β-Ga2O3 (C2/m) with Bi on 4.17% of the Ga sites (1.6×10²¹ cm⁻³), periodic array of neutral dopants, site beside 6 O, at the undoped r2SCAN lattice, site symmetry m, no spin-orbit coupling by LAK on r2SCAN geometries (remark: not checked against measurements) => calculated Bi s gap-level centroid, E − E_VBM 1.38 eV, calculated minimum energy of the Bi s in-gap band above the VBM 1.22 eV, calculated top of the in-gap Bi s band above the valence band maximum 1.44 eV, occupation fraction of the Bi s-derived gap state 100 %, Bi-atom weight of the Bi s gap level 28 %